trigonal CoCuIn intermetallic in P3m1, #156, biaxially strained by +1% in the (0001) plane, cell otherwise fixed
functional: LDA
mean NN distance: 2.539 Å
shortest Co–neighbor distance in the first coordination shell: 2.555 Å
longest Co–neighbour distance in the first coordination sphere: 3.025 Å